According to HSE06@PBE, the hafnium zirconium oxide Hf₃ZrO₈ (Cmmm) has a calculated bandgap of 5.38 eV.